Computed values

According to SevenNet-l3i5 (machine-learned potential), Bi2FeNiO6 (R3) has a Hill-averaged shear modulus GH of 39.72 GPa, an E_VRH of 98.95 GPa, a C11 of 169.9 GPa, a C12 of 85.72 GPa, a C13 of 33.44 GPa and a C33 of 56.24 GPa.